DFT results

SevenNet-l3i5 (machine-learned potential) run on hexagonal BaHfAs2 in P6_3/mmc, No. 194 finished: elastic modulus C44 = 37.56 GPa, Hill-averaged Poisson ratio = 0.310, aggregate compressional wave velocity VP = 3.917 km/s, polycrystalline transverse sound velocity = 2.054 km/s, Debye temperature from elastic constants = 227.9 K
HISS run on Y3Tl in Pm-3m finished: elastic modulus C44 = 21.36 GPa, Hill-averaged Poisson ratio = 0.311, aggregate compressional wave velocity VP = 3.191 km/s, polycrystalline transverse sound velocity = 1.670 km/s, Debye temperature from elastic constants = 180.2 K
PET-OMat-S (machine-learned potential) run on Ti2Fe2Rh2SiAl in P-4m2 finished: elastic modulus C44 = 106.1 GPa, Hill-averaged Poisson ratio = 0.309, aggregate compressional wave velocity VP = 6.654 km/s, polycrystalline transverse sound velocity = 3.500 km/s, Debye temperature from elastic constants = 495.2 K
MACE-MPA-0 (machine-learned potential) run on rhombohedral PbSi6CGe6 in R3m, No. 160 finished: elastic modulus C44 = 26.88 GPa, Hill-averaged Poisson ratio = 0.306, aggregate compressional wave velocity VP = 4.978 km/s, polycrystalline transverse sound velocity = 2.631 km/s, Debye temperature from elastic constants = 315.7 K
MACE-MPA-0 (machine-learned potential) run on tetragonal VMnFe in P4/nmm, No. 129 finished: elastic modulus C44 = 88.30 GPa, Hill-averaged Poisson ratio = 0.300, aggregate compressional wave velocity VP = 6.362 km/s, polycrystalline transverse sound velocity = 3.398 km/s, Debye temperature from elastic constants = 492.0 K
DFT-PBEsol run on cubic RuPdAs in F-43m, No. 216 finished: elastic modulus C44 = 62.31 GPa, Hill-averaged Poisson ratio = 0.329, aggregate compressional wave velocity VP = 5.512 km/s, polycrystalline transverse sound velocity = 2.782 km/s, Debye temperature from elastic constants = 372.1 K
PET-OMat-S (machine-learned potential) run on tetragonal RhPtAl2 in P4/mmm, No. 123 finished: elastic modulus C44 = 87.23 GPa, Hill-averaged Poisson ratio = 0.316, aggregate compressional wave velocity VP = 5.298 km/s, polycrystalline transverse sound velocity = 2.751 km/s, Debye temperature from elastic constants = 379.3 K
MACE-MPA-0 (machine-learned potential) run on tetragonal GdMnRuGe2 in I-4m2, No. 119 (remark: not the ground state) finished: elastic modulus C44 = 73.02 GPa, Hill-averaged Poisson ratio = 0.305, aggregate compressional wave velocity VP = 4.853 km/s, polycrystalline transverse sound velocity = 2.569 km/s, Debye temperature from elastic constants = 327.9 K
PET-MAD-S 1.6 (machine-learned potential) run on tetragonal MgZrIn in P4/nmm, No. 129 finished: elastic modulus C44 = 25.66 GPa, Hill-averaged Poisson ratio = 0.315, aggregate compressional wave velocity VP = 3.881 km/s, polycrystalline transverse sound velocity = 2.018 km/s, Debye temperature from elastic constants = 237.9 K
MACE-MPA-0 (machine-learned potential) run on rhombohedral AgIn4 in R-3m, No. 166 finished: elastic modulus C44 = 6.93 GPa, Hill-averaged Poisson ratio = 0.434, aggregate compressional wave velocity VP = 2.376 km/s, polycrystalline transverse sound velocity = 0.809 km/s, Debye temperature from elastic constants = 93.68 K
CHGNet 0.3.0 (machine-learned potential) run on rhombohedral zinc hexafluorozirconate (ZnZrF6) in R-3, No. 148 (remark: doubtful: the cell is unstable against strain in DFT) finished: elastic modulus C44 = 16.66 GPa, Hill-averaged Poisson ratio = -0.021, aggregate compressional wave velocity VP = 2.877 km/s, polycrystalline transverse sound velocity = 2.055 km/s, Debye temperature from elastic constants = 258.4 K
MACE-MPA-0+D3(BJ) (machine-learned potential) run on rhombohedral Mg2Cd2S3Te in R3m, No. 160 finished: elastic modulus C44 = 8.74 GPa, Hill-averaged Poisson ratio = 0.385, aggregate compressional wave velocity VP = 4.085 km/s, polycrystalline transverse sound velocity = 1.764 km/s, Debye temperature from elastic constants = 199.2 K
MACE-MPA-0 (machine-learned potential) run on tetragonal TbYIn2Al4 in P4/mmm, No. 123 finished: elastic modulus C44 = 52.28 GPa, Hill-averaged Poisson ratio = 0.224, aggregate compressional wave velocity VP = 4.631 km/s, polycrystalline transverse sound velocity = 2.762 km/s, Debye temperature from elastic constants = 328.2 K
MACE-MPA-0 (machine-learned potential) run on YRu2GeP in I4mm finished: elastic modulus C44 = 49.05 GPa, Hill-averaged Poisson ratio = 0.303, aggregate compressional wave velocity VP = 5.401 km/s, polycrystalline transverse sound velocity = 2.872 km/s, Debye temperature from elastic constants = 373.0 K
DFT (r2SCAN) run on tetragonal Mn2Ti2CSi2 in I4/mmm, No. 139, lattice parameters set to Mn2Zr2CSi2 values (remark: doubtful) finished: elastic modulus C44 = 52.64 GPa, Hill-averaged Poisson ratio = 0.206, aggregate compressional wave velocity VP = 6.771 km/s, polycrystalline transverse sound velocity = 4.119 km/s, Debye temperature from elastic constants = 561.6 K
PET-MAD-S 1.6 (machine-learned potential) run on Ca3ScAu4 in P4/mmm finished: elastic modulus C44 = 26.20 GPa, Hill-averaged Poisson ratio = 0.310, aggregate compressional wave velocity VP = 3.264 km/s, polycrystalline transverse sound velocity = 1.712 km/s, Debye temperature from elastic constants = 202.0 K
SevenNet-0 (machine-learned potential) run on tetragonal VMn2Sn in P4/mmm, No. 123 finished: elastic modulus C44 = 82.01 GPa, Hill-averaged Poisson ratio = 0.300, aggregate compressional wave velocity VP = 4.856 km/s, polycrystalline transverse sound velocity = 2.594 km/s, Debye temperature from elastic constants = 355.5 K
MACE-MPA-0 (machine-learned potential) run on rhombohedral Mn4GaGe3 in R3, No. 146 finished: elastic modulus C44 = 72.23 GPa, Hill-averaged Poisson ratio = 0.241, aggregate compressional wave velocity VP = 5.136 km/s, polycrystalline transverse sound velocity = 2.999 km/s, Debye temperature from elastic constants = 414.1 K
SevenNet-0+D3(BJ) (machine-learned potential) run on BeCdSiO4 in I-4, on the lattice of BeCdGeO4 finished: elastic modulus C44 = 59.98 GPa, Hill-averaged Poisson ratio = 0.243, aggregate compressional wave velocity VP = 6.016 km/s, polycrystalline transverse sound velocity = 3.506 km/s, Debye temperature from elastic constants = 503.3 K
PET-OMAD-S (machine-learned potential) run on rhombohedral WHf2Si2C5 in R3m, No. 160 finished: elastic modulus C44 = 27.52 GPa, Hill-averaged Poisson ratio = 0.359, aggregate compressional wave velocity VP = 5.547 km/s, polycrystalline transverse sound velocity = 2.600 km/s, Debye temperature from elastic constants = 371.0 K
DFT (r2SCAN) run on hexagonal Ca3Cu3As2Sb in P-62m, No. 189 finished: elastic modulus C44 = 55.03 GPa, Hill-averaged Poisson ratio = 0.236, aggregate compressional wave velocity VP = 4.876 km/s, polycrystalline transverse sound velocity = 2.868 km/s, Debye temperature from elastic constants = 349.6 K
DFT-PBEsol run on tetragonal ordered Sn0.5Si6.5Pb in P-42m, No. 111 finished: elastic modulus C44 = 54.48 GPa, Hill-averaged Poisson ratio = 0.253, aggregate compressional wave velocity VP = 5.752 km/s, polycrystalline transverse sound velocity = 3.305 km/s, Debye temperature from elastic constants = 385.5 K
PET-MAD-S 1.6 (machine-learned potential) run on rhombohedral KCd2Hg2P3 in R-3m, No. 166 finished: elastic modulus C44 = 15.83 GPa, Hill-averaged Poisson ratio = 0.280, aggregate compressional wave velocity VP = 3.428 km/s, polycrystalline transverse sound velocity = 1.895 km/s, Debye temperature from elastic constants = 215.0 K
PET-OMat-S (machine-learned potential) run on hexagonal Y2Cu2Se in P-6m2, No. 187 finished: elastic modulus C44 = 23.71 GPa, Hill-averaged Poisson ratio = 0.344, aggregate compressional wave velocity VP = 4.249 km/s, polycrystalline transverse sound velocity = 2.070 km/s, Debye temperature from elastic constants = 248.4 K